CaSc2O4 (#62); DFT-r2SCAN; elastic stiffness C11 246 GPa; elastic stiffness C12 79.8 GPa; elastic stiffness C13 91.8 GPa; elastic stiffness C22 354 GPa; elastic stiffness C23 96.3 GPa; elastic stiffness C33 304 GPa